First-principles data

half-Heusler MnIrSn; DFT-r2SCAN; D_calc: 10.52 g/cm^3; formation energy with respect to competing phases: 24 meV atom⁻¹; E_coh: 4.87 eV per atom; density of states at the Fermi energy: 0.42 per eV per atom
trigonal tristrontium diphosphide in #164; LAK; D_calc: 3.33 g/cm^3 [measured: Sr3P2 (phase not stated): density 2.68 g/cm³]